gas-phase ion-pair formation e⁻ + Se(NMe2)(OH) → Se(OH)⁻ + NMe2⁺ + e⁻; CCSD(T)//ωB97X-D3(BJ) (remark: not checked against measurements; a ground state's spin is unsure; the ion is taken intact, though it has a lower isomer); thermochemical threshold energy at 0 K 9.49 eV
the gas-phase dissociative electron attachment e⁻ + GaHEt → GaH⁻ + C2H5; ωB97M-V//ωB97X-D3(BJ) (remark: not checked against measurements); thermochemical threshold energy at 0 K 1.17 eV
gas-phase dissociative ionization e⁻ + BMe(NEtMe) → B(NEtMe) + CH3⁺ + 2 e⁻; CCSD(T)//ωB97X-D3(BJ) (remark: not checked against measurements); thermochemical threshold energy at 0 K 12.62 eV
gas-phase EI fragmentation V(O)H + e⁻ → [VO]⁺ + H + 2e⁻; r²SCAN-D4//ωB97X-D3(BJ) (remark: not checked against measurements); thermochemical threshold energy at 0 K 10.00 eV